Simulation summary

HSE06 predicts that InCrBr3 (indium chromium bromide) in P2_1/c, No. 14 has a calculated smallest valence-to-conduction band separation at the same k-point of 2.45 eV.
HSE06 gives KLi2PaBr8 (potassium lithium protactinium bromide) in C2/m, No. 12 a calculated smallest valence-to-conduction band separation at the same k-point of 2.60 eV, a calculated band gap with SOC of 2.39 eV and a calculated lowest direct energy gap with spin–orbit effects of 2.42 eV.
HSE06 predicts that Gd4TiO4Te4 in C2/m has a calculated smallest valence-to-conduction band separation at the same k-point of 0.22 eV.
HSE06 gives Sr2Pa(SH)S4 in Cmc2_1, No. 36 a calculated smallest valence-to-conduction band separation at the same k-point of 2.52 eV, a calculated band gap with SOC of 2.42 eV and a calculated lowest direct energy gap with spin–orbit effects of 2.48 eV.
HSE06 predicts that Ca5Ge2N6 in C2/m, No. 12 has a calculated smallest valence-to-conduction band separation at the same k-point of 3.56 eV and a calculated band gap with SOC of 3.42 eV.
HSE06 gives TlIn4Br5 in Immm a calculated smallest valence-to-conduction band separation at the same k-point of 1.72 eV, a calculated band gap with SOC of 1.65 eV and a calculated lowest direct energy gap with spin–orbit effects of 1.65 eV.
HSE06 predicts that Ba8Ti3Nb4O24 (barium titanium niobium oxide) in P3m1, No. 156 has a calculated smallest valence-to-conduction band separation at the same k-point of 3.56 eV and a calculated band gap with SOC of 3.56 eV.
r2SCAN predicts that EuMg2Al2N4 (europium magnesium aluminum nitride) in Cm, No. 8 has a calculated smallest valence-to-conduction band separation at the same k-point of 0.10 eV.